Calculated properties

An yttrium-on-magnesium substitution (YMg) in orthorhombic MgSiN2 (1 out of 8) was studied in DFT-LDA (remark: doubtful: the moment doesn't fit the electron count, so bands are partly filled on this k-mesh), where its net spin moment of the cell equals 0.776 μB and its largest spin moment on one atom equals 0.318 μB. Within r²SCAN+rVV10, a chromium-on-zirconium substitution (CrZr) in cubic BaZrO3 (Pm-3m, No. 221) (12.5% Cr doping) is found to have a net spin moment of the cell of 2 μB and a largest spin moment on one atom of 1.935 μB. Within BEEF-vdW, a tellurium-on-bromine substitution (TeBr) (next to 3 Mn) in a sheet of PbMn2Br6 (1 out of 18) is found to have a net spin moment of the cell of 29 μB and a largest spin moment on one atom of 4.460 μB. Within optB88-vdW, a neutral hydrogen vacancy (VH) (site 1 of 2) in CaH4SeO6 (C2/c, No. 15) (24-atom simulation cell) is found to have a net spin moment of the cell of 1 μB and a largest spin moment on one atom of 0.728 μB. Within r²SCAN+SOC, a ruthenium-on-sulfur substitution (RuS) (site 2 of 3) in HfS3 (P2_1/m, No. 11) (16.7% Ru doping) (remark: doubtful: the moment doesn't fit the electron count, so bands are partly filled on this k-mesh) is found to have a net spin moment of the cell of 1.123 μB, a largest spin moment on one atom of 0.873 μB and a largest orbital moment on one atom, in size of 0.087 μB. Within PBEsol0, a neutral Rb vacancy (7-fold site) in Rb2FeI4 (P21) (28-atom cell) is found to have a net spin moment of the cell of 17 μB and a largest spin moment on one atom of 3.866 μB. Within HISS, a neutral strontium vacancy (VSr) in Sr2FeAs2O6 (C2/m, No. 12) (33-atom simulation cell) is found to have a net spin moment of the cell of 14 μB and a largest spin moment on one atom of 4.234 μB. A neutral Cl vacancy (site 1 of 3) in HMnCl3 (P-1) (30-atom cell) was studied in rVV10 (remark: not the ground state), where its net spin moment of the cell equals 29 μB and its largest spin moment on one atom equals 4.452 μB.